First-principles data

DFT-PBE run on monoclinic sodium lanthanum yttrium oxide Na2LaYO4 [C2/m, #12], uniaxially strained by -3% along [100], zero transverse strain finished: computed lowest direct bandgap = 4.148 eV
DFT-PBE run on monoclinic NaCo5O3F5 [Cm, #8] (remark: not the ground state) finished: V/N = 12 Å³ per atom
rev-vdW-DF2 run on Zr3Ta3Sn4 [Amm2] (remark: doubtful: it includes the strain energy of another functional's geometry) finished: heat of formation = -0.1 eV/atom
DFT-r2SCAN run on trigonal hafnium tantalum molybdenum carbide HfTaMoC3 [P-3m1, #164], at 5 gigapascals finished: V/N = 11 Å³ per atom